compound & symmetry & functional & energy at which direct absorption first reaches 10 per micrometre [eV] \\
\hline
C$_{30}$H$_{36}$Br$_2$N$_2$O$_4$ & No. 2 & r2SCAN+rVV10 shifted to the HSE06 gap & 3.03 \\
CaBiTi(PO$_4$)$_3$ & No. 161 & r2SCAN shifted to the HSE06 gap & 4.27 \\